Simulation summary

Within DFT (r2SCAN), Ga6Se7 (space group P21/m) is found to have a calculated Eg of 0.91 eV.
the Co-Pt-Ni compound CoPtNi2 (space group R-3m) was studied in DFT (PBE), where its formation energy from the elements equals 0.01 eV/atom.
Sc4InN5 (scandium indium nitride) (space group R-3m) (biaxially strained by -1% in the (0001) plane) was studied in WC, where its CBM effective mass equals 0.35 m₀.
Within HSE06@PBE, Ga2AlP3 (gallium aluminum phosphide) (space group P3m1) is found to have a calculated Eg of 2.25 eV.
Within DFT (PBE), B2NP (space group P3m1) is found to have a unit-cell edge length a of 2.897 Å, a length of lattice vector c of 4.871 Å, a density of 3.124 g/cm3 and an average nearest-neighbor distance of 1.700 Å.
HfSi2N4 (space group Imma) was studied in DFT (r2SCAN), where its V/N equals 10.0 Å³/atom.
Mo2S3Se (space group P3m1) was studied in DFT (LDA), where its harmonic average of the effective mass of holes over crystal directions equals 0.742 m₀.
Within DFT (r2SCAN), YIn2AlO6 (yttrium indium aluminum oxide) (space group R3) (uniaxial strain ε = -0.8% along [0001]) is found to have a V/N of 12.0 Å³/atom.
Within DFT (PBEsol), InAlN2 (indium aluminum nitride) (space group P3m1) (biaxially strained by -0.5% in the (0001) plane) is found to have a lowest zone-center optical phonon frequency (negative if imaginary) of 140.9 1/cm.
Within DFT (PBE), Zn2SSe (space group P3m1) (-3% biaxial strain in the (0001) plane) is found to have a lowest zone-center optical phonon frequency (negative if imaginary) of 56.73 1/cm and an average high-frequency dielectric constant of 6.508.
Within DFT (r2SCAN), Ba2PbTi3O9 (barium lead titanium oxide) (space group P4/mmm) (5 GPa) is found to have a unit-cell edge length a of 3.946 Å, a length of lattice vector c of 11.82 Å, a density of 6.939 g/cm3, an average nearest-neighbor distance of 2.129 Å and a ⟨d⟩ from the Ti site to its 6 NNs of 1.972 Å.
Within DFT (PBEsol), Ni3Ti3Ge2Si (space group P-6) is found to have a formation energy from the elements of -0.76 eV/atom.
Within DFT (LDA), wurtzite germanium carbide (wurtzite-type initial configuration) (remark: doubtful: it includes the strain energy of another functional's geometry) is found to have a relative energy vs. the P63mc polymorph of 3.36 meV per atom.
Within DFT (PBE), TiSiC2 (space group P3m1) is found to have a unit-cell edge length a of 3.249 Å, a length of lattice vector c of 5.158 Å, a density of 3.521 g/cm3, an average nearest-neighbor distance of 1.926 Å, a distance from silicon to the closest atom in its first coordination shell of 1.889 Å and a first-shell Si bond distance (max.) of 1.944 Å.
Ba2In2O5 (space group Ima2) (-2.25% uniaxial strain along [100]) was studied in DFT (PBEsol), where its strain-induced change in total energy equals 2.411 meV per atom and its axial stress under uniaxial loading (tensile positive) equals -1.972 GPa.
niobium subcarbide (space group P-3m1) (uniaxial strain ε = +1.5% along [11-20]) was studied in DFT (PBE), where its density of states N(E) averaged over approximately EF ± 0.2 eV equals 0.439 states/eV per atom, its strain-induced change in total energy equals 1.220 meV per atom and its axial stress under uniaxial loading (tensile positive) equals 2.776 GPa.